Compound & Case & Theory & Remark & Al 2p core level to amorphous In$_{3}$GaZn$_{2}$O$_{8}$ VBM energy separation (calibrated to one measured peak) [eV] \\
\hline
amorphous HfO$_{2}$/amorphous In$_{3}$GaZn$_{2}$O$_{8}$ heterostructure & added Al atom (bonded to 5 O at 1.81 to 2.00 Å; 1.3 Å into the amorphous In3GaZn2O8 from the interface) at Al on In's site with added H (charge +1; 0.6 Å into the amorphous In3GaZn2O8 from the interface) in a stack & PBEsol ΔSCF on HSE06 geometries & atoms' shifts narrowly missed their lab check; one small model of the interface & 72.64 \\